Calculated properties

With VASP (PBE+U), we obtain for Cd-doped Al13Ga23N36 a log₁₀ of the hole capture coefficient Cp of -7.29 cm³/s and a luminescence energy E_lum of 2.88 eV.
With VASP (PBE+U), we obtain for Mg-doped GaN a log₁₀ of the hole capture coefficient Cp of -4.39 cm³/s and a luminescence energy E_lum of 2.70 eV.
Calculations on Cd-doped Ga30In6N36 with HSE06 multiphonon capture (equal parabolas, linear coupling) plus radiative capture yield a log₁₀ of the hole capture coefficient Cp of -5.01 cm³/s.